{"compound": "vanadium monoboride", "space_group": "Pnma", "method": "HISS", "theoretical band gap [eV]": 0.00, "experiment": "VB (Cmcm): band gap = 0 eV (metallic, no gap)"}